According to SevenNet-0 (machine-learned potential), neutral H in an interstitial position (Hᵢ) in ordered Ge₃.₅Si₃.₅C [No. 8] (32-atom cell, from the pure elements) has a formation enthalpy of -0.4 eV.
At the DFT-r2SCAN level, a neutral vacant La site (Va_{La}) (site 1 of 2) in MgLa₂Y [No. 119] (36-atom cell, from the pure elements) shows a formation enthalpy of 1.4 eV.
According to HSE06+D3(BJ), a neutral vacant Se site (Va_{Se}) (next to 2 As) in AlAsSe₃ [No. 12] (30-atom cell, from the pure elements) (remark: doubtful: it includes the strain energy of another functional's geometry) has a formation enthalpy of 2.0 eV.
According to r2SCAN-L, a neutral Cu-on-Al antisite defect (Cu_{Al}) (9-fold site) in PtCu₂Al₂ [No. 156] (30-atom cell, from the pure elements) (remark: doubtful: it includes the strain energy of another functional's geometry) has a formation enthalpy of 0.9 eV.
According to MS0, a neutral Ge interstitial in SnGeSi4N8 [I-4] (28-atom cell, from the pure elements) (remark: doubtful: it includes the strain energy of another functional's geometry) has a formation enthalpy of 7.3 eV.
According to DFT-r2SCAN, a neutral Al-on-Ru antisite defect (Al_{Ru}) in LaRuPd₂Al₄ [No. 166] (32-atom cell, from the pure elements) has a formation enthalpy of 1.9 eV.
At the DFT-PBEsol level, a neutral Nb-on-Sn antisite in Nb5SnGe2 [Fmmm] (32-atom cell, from the pure elements) shows a formation enthalpy of 2.2 eV.
According to PET-OMat-S (machine-learned potential), a neutral Mg-on-Zn antisite defect (Mg_{Zn}) in Mg₆ZnGa [No. 12] (32-atom cell, from the pure elements) has a formation enthalpy of 0.1 eV.